First-principles data

PBE0-D3(BJ)//ωB97X-D3(BJ) predicts that RuOCl₄ → RuOCl₃ + Cl (gas phase) (remark: not checked against measurements) has a BDE(0 K) of 1.51 eV.

HSE06 on r2SCAN geometries gives a Ga atom (bonded to 4 O at 1.81 to 1.89 Å) in amorphous In-Ga oxide (In:Ga = 1:1) (defect-free, quenched sample 3) (remark: such values missed their lab check; a learned potential made the glass) a ⁷¹Ga quadrupolar coupling constant C_Q of -22.4 MHz.